Computed values

[r2SCAN+D3(BJ)] Zr3TiAs4 [P3m1], neutral Ti vacancy, 32-atom cell, from the pure elements (remark: doubtful): formation enthalpy = 2.60 eV
[rVV10] Pt₄SSe₅Te₂ [P1, #1], neutral Pt on the Se site (site 3 of 5), 24-site supercell, all Δμ = 0 relative to the elemental phases: formation enthalpy = 0.92 eV
[r²SCAN] TiHf₅C₂N₄ [P3̄m1, #164], neutral N vacancy (site 2 of 2), 36-site supercell, all Δμ = 0 relative to the elemental phases (remark: doubtful): formation enthalpy = 3.51 eV
[r2SCAN+rVV10] NbW3S5Te3 [P3m1], neutral W-on-Te antisite (site 1 of 3), 36-atom cell, from the pure elements: formation enthalpy = 4.21 eV
[HSE06] IrMnHf₂ [Fm3̄m, #225], neutral Mn vacancy, 32-site supercell, all Δμ = 0 relative to the elemental phases (remark: doubtful: it includes the strain energy of another functional's geometry): formation enthalpy = -0.32 eV
[r²SCAN] Zn₅CdS₆ [Cm, #8], neutral Zn on the Cd site, 48-site supercell, all Δμ = 0 relative to the elemental phases: formation enthalpy = -0.44 eV
[r²SCAN] ordered Sr₀.₇₅Ca₀.₂₅O [Pm3̄m, #221], neutral Ca on the Sr site, 32-site supercell, all Δμ = 0 relative to the elemental phases: formation enthalpy = -0.39 eV
[PBEsol] GaLaSe₂ [Pmc2₁, #26], neutral Ga on the La site, 32-site supercell, all Δμ = 0 relative to the elemental phases: formation enthalpy = 5.00 eV
[PET-OMat-S (machine-learned potential)] CoRhNb₂ [P4/mmm, #123], neutral Co vacancy, 32-site supercell, all Δμ = 0 relative to the elemental phases: formation enthalpy = 1.60 eV
[PET-OMAD-S (machine-learned potential)] Ba₈Sb₅Te [I4̄, #82], neutral Te on the Sb site (site 1 of 2), 28-site supercell, all Δμ = 0 relative to the elemental phases: formation enthalpy = -1.86 eV
[PBEsol+D3] AgLuCs₂Cl₆ [Fm3̄m, #225], neutral Lu vacancy, 40-site supercell, all Δμ = 0 relative to the elemental phases (remark: doubtful: it includes the strain energy of another functional's geometry): formation enthalpy = 9.63 eV
[PBEsol] In3Ga2Sb5 [Cm], neutral O interstitial, 30-atom cell, from the pure elements: formation enthalpy = -1.46 eV
[r²SCAN] Ni₉Ti₂Sb [P4/mmm, #123], neutral Ni vacancy (site 2 of 4), 48-site supercell, all Δμ = 0 relative to the elemental phases: formation enthalpy = 2.05 eV
[PET-MAD-S 1.6 (machine-learned potential)] PbAg₂GeS₄ [Ama2, #40], neutral Ag on the Ge site, 32-site supercell, all Δμ = 0 relative to the elemental phases: formation enthalpy = 3.08 eV
[r2SCAN+SOC] AgLa₅S₈ [I4̄, #82], neutral S vacancy (site 2 of 2), 28-site supercell, all Δμ = 0 relative to the elemental phases: formation enthalpy = 3.55 eV
[r²SCAN] Hg₂Cd₄Se₅Te [Cm, #8], neutral Se vacancy (site 3 of 5), 36-site supercell, all Δμ = 0 relative to the elemental phases: formation enthalpy = 2.07 eV
[HSE06] Al₄CuCo [P3m1, #156], neutral Cu on the Al site (next to 6 Al, 3 Co and 3 Cu), 24-site supercell, all Δμ = 0 relative to the elemental phases (remark: doubtful: it includes the strain energy of another functional's geometry): formation enthalpy = 0.16 eV
[r²SCAN] Nb₂ZrMgO₈ [C2, #5], neutral O vacancy (site 2 of 4), 24-site supercell, all Δμ = 0 relative to the elemental phases: formation enthalpy = 5.58 eV
[r²SCAN] In6ReO12 [R-3], neutral Cu interstitial, 38-atom cell, from the pure elements: formation enthalpy = 2.53 eV
[r²SCAN] Sn₂HfSiO₈ [I4̄m2, #119], neutral Hf vacancy, 48-site supercell, all Δμ = 0 relative to the elemental phases: formation enthalpy = 18.30 eV
[r2SCAN+D3(BJ)] CsCuBr3 [C2221], neutral Cu vacancy, 40-atom cell, from the pure elements (remark: doubtful: it includes the strain energy of another functional's geometry): formation enthalpy = 1.28 eV
[r²SCAN] BiCuAuIn [P3m1, #156], neutral Au vacancy, 36-site supercell, all Δμ = 0 relative to the elemental phases: formation enthalpy = 0.86 eV
[PBEsol] K3Ta2FeO9 [P-3m1], neutral K vacancy (site 1 of 2), 30-atom cell, from the pure elements: formation enthalpy = 4.30 eV
[r²SCAN] ScIn2Ga2N5 [R3m], neutral F interstitial, 30-atom cell, from the pure elements: formation enthalpy = -0.47 eV